amorphous Al$_2$O$_3$ with 7.2 OH/nm², reaction SiH4 → SiH3* + H*, 1.11 nm² cell
functional: optB88-vdW//r²SCAN+rVV10
remark: not checked against measurements; one patch of a glass that a learned potential made; the slab has a lower form
reaction energy from the separated reactants to the adsorbed products, with the surface annealed: 0.21 eV

B3 aluminum monophosphide, interstitial C
functional: r2SCAN
remark: the spin is unsure; a lower state may be missing
μ_C in the PAW sphere at defect charge state q = 0: 0.46 μB
μ_C in the PAW sphere at defect charge state q = -1: 0.09 μB

amorphous multicomponent oxide with In, Ga and Zn cations in a mole ratio of 2:1:2, Ga atom (neighbours O at 1.85, 1.86 and 1.87 Å; H at 1.67 Å; nearest metal Zn at 3.08 Å; 1.67 Å from the defect) at an O vacancy holding one H (charge -1; as H on metal; the missing O was bonded to 2 Ga and 1 Zn; nearest metals Zn at 1.7 Å, Ga at 1.8 Å, Ga at 2.6 Å, Zn at 2.9 Å and In at 3.2 Å)
functional: r2SCAN
remark: such values missed their lab check; a learned potential made the glass; it may ionize in a larger cell; metals trap two of the electrons, and in HSE06 such forms are almost never as stable as charge +1; includes a lasting rearrangement of the glass
nuclear quadrupole coupling constant C_Q of ⁷¹Ga: 25.9 MHz
asymmetry parameter η of the electric field gradient tensor: 0.58

monoclinic hafnium(IV) oxide, O-site vacancy, charge -1, spin 1/2, on the O site with 4 Hf at a mean 2.20 Å, about C1 symmetry, nucleus: Hf with 6 O at 2.05 to 2.25 Å, 3.39 Å from the atom with the most spin
functional: PBEsol on HSE06 geometries
net spin within the atom's Voronoi cell: 0.058 electrons

gaseous IMe, name: 1,3-dimethylimidazol-2-ylidene
functional: ωB97X-D3(BJ)
ZPE: 3.477 eV

amorphous multicomponent oxide with In, Ga and Zn cations in a mole ratio of 5:1:3, O atom (bonded to 2 In and 1 Zn; 3.49 Å from the defect) at an O vacancy holding two H (charge +2; as one H on metal and a hydroxyl; the missing O was bonded to 3 In and 1 Ga; nearest metals Ga at 1.8 Å, In at 2.3 Å, In at 2.3 Å, In at 2.3 Å and In at 3.5 Å)
functional: HSE06 on r²SCAN geometries
remark: such values missed their lab check; a learned potential made the glass
¹⁷O quadrupole coupling constant (C_Q): 2.51 MHz

HF-induced Si–N bond breaking in water at the SiH-NH vertex of a Si$_4$(NH)$_6$ cage that represents silicon nitride and carries H at its remaining vertices, 3 further explicit waters, etchant at 1 mol/L, associative path
functional: ωB97M-V/C-PCM//B3LYP-D4
remark: this method missed its lab check; the change with temperature is unreliable; ωB97M-V's Si-N barriers are far below those from measured etch rates
log10 of the Eyring rate constant per bond (s⁻¹) at 80 °C and 1 M etchant: 7.2

5-layer stack of BN in Ab Bc Ab Bc Ab stacking, sites lettered from the bottom, anions in capitals
functional: rev-vdW-DF2
remark: not checked against measurements
calculated bandgap energy: 4.3 eV

clean (111) surface of iridium, C atom (bonded to 3 H and C) of intact adsorbed EtSH, coverage 0.98 per nm²
functional: PBEsol ΔSCF on r²SCAN+rVV10 geometries
remark: not checked against measurements
core-level C 1s binding-energy shift (relative to C bonded to 3 H and C in gaseous EtSH, after adding the adsorbate-free surface's work function): -0.86 eV

gaseous PMePh, name: methyl(phenyl)phosphorus
functional: ωB97M-V//ωB97X-D3(BJ)
remark: not checked against measurements
adiabatic electron affinity E$_{ea}$: 1.22 eV

Zn(Me-amd) adsorbed on Cu(111), Me-amd: N,N'-dimethylacetamidinate
functional: RPBE//rev-vdW-DF2
remark: the same calculation in rev-vdW-DF2 missed its lab check
reaction energy to form it from solid zinc and gaseous CH$_4$, NH$_3$ and H$_2$: 5.56 eV

Si(110) at 1 ML H coverage (one H on every top-layer Si), SiH3Cl adsorbed, 1.25 nm² cell
functional: transition-state theory on ωB97M-V//r²SCAN+rVV10
remark: not checked against measurements
log10 of the rate constant for non-dissociative desorption in s⁻¹ at 150 °C: 12.9

bare amorphous InGaZnO4, O atom (in CHO2; bonded to C, and to In of the surface) of reacted HCOOH (split into CHO2 (on In and Zn) and H (on O)), coverage 0.86 per nm²
functional: PBEsol ΔSCF on r²SCAN+rVV10 geometries
remark: not checked against measurements; one small patch, and a learned potential made the glass; other products may be lower
O 1s binding energy minus that of O bonded to C in gaseous HCOOH: -0.81 eV

zinc-blende BP (space group F-43m), interstitial Cr, neutral, 1e20 defects/cm³
functional: HSE06 (partly with r²SCAN force constants) + T-matrix and Boltzmann transport
remark: the same calculation in r2SCAN missed its lab check; from a small supercell, whose images affect the defect strongly
average phonon-defect scattering rate at 1.5 THz due to force-constant changes only: 0.033 ns⁻¹
average phonon-defect scattering rate at 2 THz due to force-constant changes only: 0.11 ns⁻¹
average phonon-defect scattering rate at 3 THz due to force-constant changes only: 0.62 ns⁻¹
average phonon-defect scattering rate at 4 THz due to force-constant changes only: 2.5 ns⁻¹
average phonon-defect scattering rate at 6 THz due to force-constant changes only: 48 ns⁻¹
average phonon-defect scattering rate at 8 THz due to force-constant changes only: 160 ns⁻¹

Rh(CO)$_2$(a) → Rh(CO)(a) + CO(a) on the rhodium (111) surface
functional: harmonic transition-state theory on RPBE//rev-vdW-DF2
log10 of the rate constant of the forward reaction in s⁻¹ at 200 °C: 11.8
log10 of the rate constant of the forward reaction in s⁻¹ at 300 °C: 12.0
log10 of the rate constant of the forward reaction in s⁻¹ at 400 °C: 12.2
log10 of the backward rate constant in site⁻¹ s⁻¹ at 300 °C and unit coverages: 11.4

amorphous gallium zinc oxide (1:5 Ga:Zn) with one O replaced by F, at an O site originally bonded to Ga at 1.80 Å, Zn at 1.89 Å, Zn at 1.98 Å, Fermi level at the conduction band minimum, against ½F2 and ½O2
functional: HISS
remark: a learned potential made the glass; not checked against measurements; one site in one model
formation energy of the defect in the +1 charge state: -0.26 eV